Within PBEsol, tetragonal (P42/nmc) Hf0.5Zr0.5O2 with Sc on 3.12% of the cation sites and H on 1.56% of the anion sites (stress-free, one quasi-random Zr16Hf15ScO63H cell) (remark: not checked against measurements) is found to have a shortest edge of the pseudocubic cell of 5.055 Å, a middle edge of the pseudocubic cell of 5.055 Å and a longest edge of the pseudocubic cell of 5.165 Å.
Within r2SCAN+rVV10, antipolar orthorhombic (Pbca) ZrO2 with N on 3.12% of the anion sites and compensating vacancies on 1.56% of the O sites (clamped to the polar phase's (001) plane at +2% biaxial strain, in its own lowest orientation, Zr32O61N2 cell) (remark: not checked against measurements) is found to have a shortest edge of the pseudocubic cell of 4.965 Å, a middle edge of the pseudocubic cell of 5.166 Å and a longest edge of the pseudocubic cell of 5.372 Å.
tetragonal (P42/nmc) Hf$_{0.5}$Zr$_{0.5}$O$_{2}$:Y,Cl with Y at a cation-site fraction of 6.25% and Cl at an anion-site fraction of 3.12% (stress-free, one quasi-random Hf15Zr15Y2O62Cl2 cell) was studied in r2SCAN+rVV10 (remark: not checked against measurements; the tetragonal cell is distorted, and is tetragonal only on average), where its shortest edge of the pseudocubic cell equals 5.126 Å, its middle edge of the pseudocubic cell equals 5.129 Å and its longest edge of the pseudocubic cell equals 5.266 Å.
Within HSE06, cation-anion co-doped m-Hf$_{0.5}$Zr$_{0.5}$O$_{2}$ (P21/c), Ta on 12.5% of cation sites, N on 6.25% of anion sites (stress-free, one quasi-random Hf14Zr14Ta4O60N4 cell) (remark: not checked against measurements) is found to have a shortest edge of the pseudocubic cell of 5.118 Å, a middle edge of the pseudocubic cell of 5.162 Å and a longest edge of the pseudocubic cell of 5.302 Å.